r2SCAN predicts that Al2GaN3 (Cm, No. 8) has a depth of the self-trapped hole's level of 0.68 eV and a hole self-trapping energy of 0.011 eV.

r2SCAN gives AsClF3K (Pbca, No. 61) a depth of the self-trapped hole's level of 3.06 eV, a hole self-trapping energy of 1.19 eV and a hole hopping barrier of 0.505 eV.

r2SCAN predicts that Na2ZnSi2O6 (Fdd2) has a depth of the self-trapped hole's level of 2.18 eV and a hole self-trapping energy of 0.868 eV.

r2SCAN gives B2HfO6Sr (R-3, No. 148) a depth of the self-trapped hole's level of 2.31 eV and a hole self-trapping energy of 0.89 eV.